| Crystal | Case | Theory | net atomic charge from Bader analysis for one Al atom 2.2 Å from the center of the defect [e] | net atomic charge from Bader analysis for one Al atom 2.3 Å from the center of the defect [e] | net atomic charge from Bader analysis for one O atom 2.4 Å from the center of the defect [e] | net atomic charge from Bader analysis for one Al atom 2.4 Å from the center of the defect [e] | net atomic charge from Bader analysis for one O atom 2.5 Å from the center of the defect [e] | Partial charge q from Bader analysis of one O atom 2.6 Å away from the defect center, the lower in signed value of 2 types there [e] |
|---|---|---|---|---|---|---|---|---|
| corundum (alumina) | nitrogen–yttrium complex (NO–YAl), q = +1 | r2SCAN | 2.49 | 2.49 | -1.63 | 2.49 | -1.62 | -1.66 |